Simulation summary

* TiSiC₂ (space group #46): DFT-PBE (remark: doubtful: it includes the strain energy of another functional's geometry) ΔHf -0.10 eV/atom
* Hf₃Zr₂TiN₆ (space group #8), +1% uniaxial strain along [100]: MACE-MPA-0 (machine-learned potential) ΔE vs. the undeformed cell 1.307 meV/atom, uniaxial tensile stress (negative in compression) 3.571 GPa
* InGaAlP3 (space group Imm2): PW91 theoretical band gap Eg 1.34 eV
* SrHfMoO₆ (space group #216): DFT-PBEsol volume 13.9 Å^3/atom
* GaSb (space group #59): DFT-r2SCAN density of states within about 0.4 eV of the Fermi energy 0.384 states/eV per atom
* WS3 (space group P-421m): DFT (LDA) theoretical band gap Eg 0.53 eV
* CdInAlO4 (space group R3m): r²SCAN+D4 (remark: doubtful: the differences between the cells may be largely numerical noise or rounding) electron effective mass m* 0.26 m₀
* Sn₂GeSiO₈ (space group #156): DFT-PBE electron effective mass m* 0.36 m₀
* Ge₆SiC₅ (space group #8), at 8 GPa: DFT-PBEsol volume 12.5 Å^3/atom
* CaF2 (space group Fm-3m): DFT (LDA) electron effective mass m* 0.55 m₀
* Co3NiCu2 (space group Cm): DFT-PBE minimum distance from Co to its nearest neighbors 2.407 Å, largest Co–ligand distance in the first coordination shell 2.587 Å
* CoNi₃B₂ (space group #42), -1% uniaxial strain along [001]: PET-OMat-S (machine-learned potential) volume 8.7 Å^3/atom